Calculated properties

Task: estimate the PET-OMat-S (machine-learned potential) result for a neutral Ni-on-Ir antisite in IrNi5 (P-62m) (36-atom cell, Ir-rich).
Answer: ΔE_f 0.18 eV

Task: estimate the PBEsol result for a thin (101)-oriented layer of CaCoSb₂ (about 8 Å thick (on the ordered crystal's own axes)) (remark: doubtful).
Answer: largest on-site spin moment 0.000 μ_B

Q: What does PET-OMAD-S (machine-learned potential) give for La₃BiS₂ (#164)?
A: The softest optical mode frequency at q = 0 (negative if unstable) is 68.14 1/cm.

Q: What does r2SCAN give for the neutral fluorine self-interstitial in CsRbTeF₆ (#143) (27-atom cell, from the pure elements)?
A: The ΔE_f is -0.99 eV.

Q: What does HSE06 give for Bi substituting for Te (next to 3 Ga) in a sheet of In2Ga4Te3S3 (1 in 9) (remark: doubtful: the k-mesh, or the interpolation on it, may be too coarse)?
A: The WF is 5.20 eV.

Q: What does HSE06 give for the (110) surface of MgHfZn2 (Fm-3m) (4.6 Å film)?
A: The WF is 3.83 eV.

Task: estimate the SCAN+rVV10 result for the neutral titanium self-interstitial in Ba₂ZrTiO₆ (#225) (40-atom cell) (remark: doubtful: the moment doesn't fit the electron count, so bands are partly filled on this k-mesh).
Answer: total spin moment per cell 3.111 μ_B and largest on-site spin moment 1.635 μ_B

Task: estimate the r2SCAN result for Ti₂Se₃(010) (#11) (7.0 Å film).
Answer: conduction band minimum below the vacuum level 4.83 eV

Q: What does HSE06 give for neutral silver on the antimony site in LiAg₂SbS₄ (#82) (32-atom cell, from the pure elements) (remark: doubtful: it includes the strain energy of another functional's geometry)?
A: The ΔE_f is 4.82 eV.

Task: estimate the r2SCAN result for LiCa₂RuO₆ (#14).
Answer: density of states N(E) averaged over approximately E_F ± 0.4 eV 0.336 states/eV per atom, spin polarization near the Fermi level 82.02 % and largest on-site spin moment 0.630 μ_B

Q: What does HSE06 give for Ni₃Cu₂Ga(010) (#65) (10.9 Å film)?
A: The calculated bandgap is 0.00 eV.

Task: estimate the HSE06+D3(BJ) result for neutral selenium on the sulfur site (site 2 of 3) in WMoS₃Se (#8) (36-atom cell).
Answer: calculated widest band gap in the vicinity of the Fermi level 1.358 eV and calculated energy separation between the highest filled and lowest empty states 1.358 eV